DFT results

1. gaseous Fe(acac)2, name: bis(acetylacetonato)iron: binary-encounter-Bethe (BEB) theory on Hartree-Fock orbitals with an ωB97M-V threshold (remark: not checked against measurements; Hartree-Fock's electronic state may differ from DFT's) peak total electron-impact ionization cross section 30.9 Å², electron energy at the peak of the ionization cross section 84 eV
2. gaseous SiH3(OH), name: silanol: binary-encounter-Bethe (BEB) theory on Hartree-Fock orbitals with an ωB97M-V threshold (remark: not checked against measurements) peak total electron-impact ionization cross section 5.76 Å², electron energy at the peak of the ionization cross section 76 eV
3. gaseous TaCl3(OiPr), name: trichloro(isopropoxo)tantalum: binary-encounter-Bethe (BEB) theory on Hartree-Fock orbitals with an ωB97M-V threshold (remark: not checked against measurements; Hartree-Fock's electronic state may differ from DFT's) peak total electron-impact ionization cross section 21.7 Å², electron energy at the peak of the ionization cross section 76 eV
4. gaseous GeMe2(NH2)2, name: diaminodimethylgermane: binary-encounter-Bethe (BEB) theory on Hartree-Fock orbitals with an ωB97M-V threshold (remark: not checked against measurements) peak total electron-impact ionization cross section 14.2 Å², electron energy at the peak of the ionization cross section 74 eV